Computed values

Si substituting for Al in corundum (alumina) (net spin 0 μB at charge -1 and 1 μB at charge -2) was studied in HSE06 (remark: it has rearranged away from the named sites; such energies were too low in their lab check), where its Franck-Condon photoionization energy for electron release from charge -2 equals 2.62 eV and its vertical emission energy for recombination of a valence band hole with the defect in charge state -2 equals 5.50 eV. Within r2SCAN, Si substituting for Hf in HZO (HfZrO4) (space group Pc) (net spin 1 μB at charge +1 and 0 μB at charge 0) (remark: it has rearranged away from the named sites; the host also self-traps holes; such energies were too low in their lab check) is found to have a vertical photoionisation energy for hole release from charge state +1 of 1.77 eV. Within HSE06, a complex of S substituting for O and an O monovacancy in beta-gallium oxide (space group C2/m) (on the O site with 3 Ga neighbours at a mean 1.91 Å and the O site with 4 Ga neighbours at a mean 2.01 Å, net spin 0 μB at charge +2 and 1 μB at charge +1, in a metastable form at charge +1) (remark: one charge is never the lowest (negative U); such energies were too low in their lab check) is found to have a Franck-Condon photoionization energy for electron release from charge +1 of 1.16 eV. Within r2SCAN, a complex of Mg substituting for In and an In monovacancy in c-indium oxide (on the In site with 6 O neighbours at a mean 2.18 Å and the In site with 6 O neighbours at a mean 2.19 Å, net spin 0 μB at charge -2 and 1 μB at charge -3, in a metastable form at charge -2) (remark: one charge is never the lowest (negative U); a lower electronic state was found; the pair isn't bound at some charges; such energies were too low in their lab check) is found to have a Franck-Condon photoionization energy for electron release from charge -3 of 1.52 eV. Within r2SCAN, W in an interstitial position in monoclinic hafnium oxide (net spin 0 μB at charge 0 and 1 μB at charge -1) (remark: the spin is unsure; a lower electronic state was found; such energies were too low in their lab check) is found to have a Franck-Condon photoionization energy for electron release from charge -1 of 1.34 eV. Within DD-r2SCAN, vanadium (V, which isn't a vacancy) on Ti's site in anatase TiO2 (space group I41/amd) (net spin 1 μB at charge +2 and 0 μB at charge +1) (remark: the same atoms are lower as another defect; the host also self-traps holes; such values missed their lab check) is found to have a vertical photoionisation energy for hole release from charge state +2 of 2.34 eV. As substituting for O in monoclinic zirconia (space group P21/c) (on the O site with 4 Zr neighbours at a mean 2.21 Å, net spin 0 μB at charge +3 and 1 μB at charge +2, in a metastable form at charge +2) was studied in HSE06 (remark: it has rearranged away from the named sites; one charge is never the lowest (negative U); such energies were too low in their lab check), where its Franck-Condon photoionization energy for electron release from charge +2 equals 1.76 eV. A complex of N substituting for O and H in an interstitial position in alpha-quartz silica (net spin 1 μB at charge -1 and 0 μB at charge -2, in a metastable form at charge -2) was studied in HISS (remark: one charge is never the lowest (negative U); the pair isn't bound at some charges; such values missed their lab check), where its Franck-Condon photoionization energy for electron release from charge -2 equals 4.50 eV and its vertical emission energy for recombination of a valence band hole with the defect in charge state -2 equals 4.47 eV.